Formula & Space group & Case & Method & N(E) within ~0.2 eV of E$_{F}$ [states/eV per atom] \\
\hline
Ge1 Si3 Ti2 & C222$_{1}$, #20 & (110) face, 17.9 Å thick film & GGA-PBE & 0.485 \\
VS2 & P-3m1 & sheet, 3 layers & DFT-LDA & 0.677 \\